First-principles data

We ran DFT (LDA) on WMoSe2Te2 [P3m1, No. 156] ((0001) plane strained biaxially by +2.25%) (remark: doubtful) and found that its CBM effective mass is 0.53 m_e. When Sr2HfSnO6 [P4/mmm, No. 123] (at p = 5 GPa) is calculated with DFT-PBEsol, the CBM effective mass is 0.33 m_e. We ran DFT-PBE on 14H-SiC ((10-10) plane strained biaxially by +0.5%) (remark: doubtful) and found that its CBM effective mass is 0.47 m_e. In the lab, unstrained SiC (alpha, wurtzite, P63mc) shows an electron mass of 0.6 m_e (300 K). We ran PBE+D3(BJ) on RbPbI2Br [Pmmm, No. 47] (at p = 8 GPa) and found that its CBM effective mass is 0.21 m_e. When MgZnAl4O8 [Cm, No. 8] ((001) plane strained biaxially by -0.75%) is calculated with PBE+D3, the CBM effective mass is 0.36 m_e. We ran optB88-vdW on K3NaS2O8 [P-3m1, No. 164] and found that its CBM effective mass is 0.50 m_e. We ran r²SCAN+D3(BJ) on Ga2Al3As5 [I-4m2] (-0.8% biaxial strain in the (001) plane) (remark: doubtful) and found that its CBM effective mass is 0.34 m_e. We ran DFT-PBE on MgZn5O6 [P3m1, No. 156] ((0001) plane strained biaxially by +2%) and found that its CBM effective mass is 0.20 m_e. We ran PW91 on SnGeSi2O8 [P1, No. 1] ((001) plane strained biaxially by -1.2%) and found that its CBM effective mass is 0.62 m_e. We ran DFT-PBE on LuScTa2O8 [Cm, No. 8] (uniaxial strain ∥ [100]: -3%) and found that its CBM effective mass is 0.95 m_e. When Sc2InAlO6 [R3, No. 146] ((0001) plane strained biaxially by -2%) is calculated with DFT-r2SCAN, the CBM effective mass is 0.56 m_e. We ran DFT-PBE on Al3GaSb2As2 [Fmm2, No. 42] ((001) plane strained biaxially by +1.6%) and found that its CBM effective mass is 0.06 m_e. When Pb2ZrTiO6 [P4mm] (-1% biaxial strain in the (001) plane) is calculated with AM05 (remark: doubtful), the CBM effective mass is 0.83 m_e. We ran DFT-PBE on vacancy-ordered double perovskite Rb2PdCl6 [Fm-3m, No. 225] and found that its CBM effective mass is 0.86 m_e. We ran revTPSS on SnSi5 [Imm2, No. 44] (at p = 0.5 GPa) (remark: doubtful: the gap is so narrow that the bands may be inverted) and found that its CBM effective mass is 0.26 m_e. When a 2D sheet of Ge2SeTe (biaxial in-plane strain ε = +1%) is calculated with DFT (LDA), the CBM effective mass is 0.16 m_e. When PbZnSSe [P3m1, No. 156] is calculated with vdW-DF2, the CBM effective mass is 0.40 m_e. When Sr2CaTi2O7 [I4mm, No. 107] is calculated with vdW-DF-cx, the CBM effective mass is 0.59 m_e. We ran TPSS on ScBa2TaO6 [Amm2, No. 38] and found that its CBM effective mass is 0.53 m_e. We ran PBEsol+D3(BJ) on KAuSeO6 [P312, No. 149] (at p = 12 GPa) and found that its CBM effective mass is 2.43 m_e. When Hf2ZrTiO8 [P-42m, No. 111] is calculated with DFT-PBEsol (remark: doubtful), the CBM effective mass is 1.96 m_e. When AsGa2BN4 [Pm, No. 6] (lattice fixed to that of InGa2BN4) is calculated with optB88-vdW, the CBM effective mass is 0.43 m_e. We ran DFT-PBEsol on GaScO3 [C2/m, No. 12] (lattice fixed to that of GaAlO3) and found that its CBM effective mass is 0.49 m_e. When HfSi3O8 [P3m1, No. 156] (lattice fixed to that of GeSi3O8) is calculated with DFT (LDA), the CBM effective mass is 0.68 m_e.